Calculated properties

Crystal	Space group	System	Functional	Remark	Result
La2SiO5	P21/c	interstitial Cu	r²SCAN, against HSE06's band edges	-	donor ionization energy ΔED from the conduction band edge 1.69 eV; ionisation energy of the defect's deepest level with respect to the closer band edge 1.69 eV; acceptor transition level relative to the valence band maximum 4.55 eV
HgZn2Si3As6	C2	-	r2SCAN meta-GGA	-	ΔHf -0.20 eV/atom
Co₃Fe₃BaK	Amm2, orthorhombic	-	r2SCAN meta-GGA	-	bulk elastic modulus 28 GPa
WBi₂O₆	C2, monoclinic	-	r2SCAN meta-GGA	-	bulk elastic modulus 66 GPa
Rb4MgMoN4	I222	-	r2SCAN meta-GGA	-	ΔHf -0.43 eV/atom
(100)-oriented AcAs surface	Fm-3m, cubic	-	r2SCAN meta-GGA	-	VBM depth below vacuum 3.69 eV
Zn₈Ir₄Sr	I4/mmm, tetragonal	-	r2SCAN meta-GGA	-	total magnetic moment per atom 0.00 Bohr magnetons per atom
(010)-oriented Ir₂Os surface	Cmcm, orthorhombic	-	r2SCAN meta-GGA	-	E_surf 2.95 J/m²
Bi₃SnTi₆Cs	C2/m, monoclinic	-	a learned potential, on slabs that it relaxed and DFT didn't	-	weighted surface energy ⟨γ⟩ from the Wulff construction (slabs optimised with an ML potential, not with DFT) 0.34 J/m²; Wulff area fraction of the main facet family from slabs relaxed with a machine-learning potential but not with DFT 78 %; equilibrium morphology flatness from MLFF-optimised slabs without DFT re-optimisation 6.39; equilibrium morphology elongation (slabs optimised with an ML potential, not with DFT) 1.02; Wulff shape sphericity (MLIP-relaxed slabs, no DFT relaxation) 0.54
(01-12)-oriented Ac₄O₅Te surface	P-3m1, trigonal	-	r2SCAN meta-GGA	-	VBM depth below vacuum 3.36 eV
Cd₂Ca₂SrAs₂Se₂	R-3m, rhombohedral	-	a fit to the RPA's screening (on r²SCAN's bands)	-	inverse screening radius 1.21 Å⁻¹
(114)-oriented Ga₃Cu₁₂Ni surface	P4/mmm, tetragonal	-	RPBE	on (114), next to Ni	DFT-RPBE transition state energy for dissociative chemisorption of H₂ 0.14 eV